Simulation summary

Crystal & Symmetry & System & Method & Remark & Result & expt. \\
\hline
Ag$_2$GeTe$_2$Se & Cc & - & HSE06 & - & computed energy gap 1.1 eV & - \\
double perovskite NbInBa$_2$O$_6$ & - & - & DD-r²SCANH with spin-orbit coupling & - & DD-r2SCANH minimum direct gap minus fundamental gap 0.06 eV & - \\
Mo2TcSe3I & P-1 & - & G0W0 with spin-orbit coupling & - & computed energy gap 1.3 eV & - \\
Sn$_2$Cd$_2$AsP$_3$ & C2 & - & DD-RSH-CAM with spin-orbit coupling & - & computed bandgap difference (lowest direct − fundamental, DD-RSH-CAM) 0.00 eV & - \\
NaMg$_2$Al$_6$VSi$_6$O$_{31}$B$_3$H$_3$ & Cm & - & r²SCAN & - & cell volume per atom 10 Å³/atom & - \\
Ag$_3$AsSe$_4$ & Pmn2$_1$ & no spin & r²SCAN+rVV10 & - & cell volume per atom 25 Å³/atom & - \\
CoAl6Ge2 & P-62m & - & G0W0 from r²SCAN & - & hot-electron lifetime at 2 eV (G0W0) 11.5 fs; mean free path for inelastic scattering of 2 eV electrons at the G0W0 level 10.4 nm; mean free path for inelastic scattering of 5 eV electrons at the G0W0 level 2.6 nm; hot-hole lifetime at 2 eV (G0W0) 13.3 fs; hole IMFP at 2 eV (G0W0) 3.7 nm & - \\
yttrium indium selenide Y$_5$InSe$_4$ & I4/m & (001) slab & r²SCAN+rVV10 & - & work function 3.1 eV & - \\
zirconium molybdenum oxide Zr$_2$MoO$_6$ & P-1 & temperature: 300 & HSE06 & without scattering by spins & lattice thermal conductivity along the most conductive direction at 300 K from the Boltzmann transport equation with HSE06 21.82 W m-1 K-1; isotopically pure mean κ$_L$ at 300 K (HSE06, BTE) 16.93 W m-1 K-1; aa component of the lattice thermal conductivity tensor at 300 K (phonon Boltzmann equation, DFT-HSE06) 21.82 W m-1 K-1; lattice contribution to the thermal conductivity along b at 300 K (Boltzmann transport, HSE06 hybrid functional) 12.48 W m-1 K-1; lattice thermal conductivity along the c axis at 300 K (BTE, HSE06) 16.29 W m-1 K-1 & - \\
barium zinc phosphide Ba$_3$Zn$_2$P$_4$ & C2/m & - & r²SCAN & - & Λ$_{50}$ at 300 K (phonon BTE, r2SCAN) 31.9 nm; four-phonon contribution to the total scattering rate of heat-carrying phonons at 300 K (BTE, r2SCAN) 6.5 % & - \\
magnesium zirconium oxide MgZr$_2$O$_5$ & Cmcm & - & a learned potential, Reuss's bound at 300 K, on a structure that the potential relaxed and DFT didn't & - & MLIP-predicted bulk modulus (Reuss average) at 300 K 151.9 GPa & - \\
SrP$_2$O$_6$ & P2$_1$/c & - & an optimally tuned hybrid (PBE-based) & - & tuned amount of Fock exchange in the short range 38.5 %; spread Ω of the Wannier function used in the optimal tuning 1.05 Å² & - \\
Ag$_4$SO$_4$Se & P2$_1$3 & - & r²SCAN & - & B$_0$ 51 GPa & - \\
rock-salt ZrN & Fm-3m & - & r²SCAN & - & formation energy from the elements -1.9 eV per atom & formation enthalpy = -366 kJ/mol (cubic) \\
MgNiAl$_3$ intermetallic & P2$_1$/m & - & r²SCAN & - & formation energy from the elements -0.3 eV per atom & - \\
scandium iron silicide ScFe$_3$Si$_2$ & Pmmn & - & r²SCAN & - & crystallographic density D$_x$ 5.50 g/cm³; E$_{compound}$ − E$_{competing}$ phases 38 meV atom⁻¹; atomization energy per atom 5.00 eV per atom; density of states at the Fermi level 0.46 per eV per atom & - \\
Zn$_4$OTe$_3$ & P-43m & (110) slab & r²SCAN & - & surface formation energy 0.1 J/m2 & - \\
nickel platinum oxide NiPtO$_2$ & R-3m & - & r²SCAN+DMFT at 600 K, paramagnetic, with an assumed rate for phonons & with mostly assumed scattering & ρ$_{DMFT}$(600 K) 23 micro-ohm cm & - \\
LaZn$_2$Al$_2$ intermetallic & I4/mmm & - & r²SCAN & - & minimum over directions of the phonon-limited resistivity ρ at 300 K (r2SCAN, with SOC correction if any) 11.51 micro-ohm cm & - \\
Y$_2$InSn$_3$ intermetallic & Amm2 & start: r²SCAN & G0W0 from r²SCAN & - & hot-electron lifetime at 2 eV (G0W0) 10.1 fs; mean free path for inelastic scattering of 2 eV electrons at the G0W0 level 5.4 nm; hot-hole lifetime at 2 eV (G0W0) 5.9 fs; hole IMFP at 2 eV (G0W0) 3.1 nm; mean free path for inelastic scattering of 5 eV electrons at the G0W0 level 0.9 nm & - \\
lithium nickel silicide Li$_2$Ni$_{12}$Si$_7$ & P-6 & - & r²SCAN & - & crystallographic density D$_x$ 6.12 g/cm³; E$_{compound}$ − E$_{competing}$ phases 16 meV atom⁻¹; atomization energy per atom 4.85 eV per atom; density of states at the Fermi level 0.38 per eV per atom & - \\
scandium aluminum oxide Sc$_3$AlO$_6$ & Cmc2$_1$ & - & r²SCAN & - & rigidity modulus 76 GPa; tensile modulus 199 GPa & - \\
K2NdP5O15 & Cc & - & r²SCAN & - & rigidity modulus 28 GPa; tensile modulus 71 GPa & - \\
stannite GaZn$_2$CuSe$_4$ & - & temperature: 300 & Boltzmann equation in the hybrid HSE06 & - & average lattice thermal conductivity at 300 K from the Boltzmann transport equation (HSE06) 8.51 W m-1 K-1; lowest directional lattice thermal conductivity at 300 K from the Boltzmann transport equation with HSE06 8.16 W m-1 K-1; κ$_L$,max/κ$_L$,min at 300 K (HSE06, BTE) 1.13; phonon ⟨Γ/ω⟩ at 300 K (HSE06, BTE) 1.40 %; κ$_C$/(κ$_P$ + κ$_C$) at 300 K (phonon BTE, HSE06) 2.00 % & - \\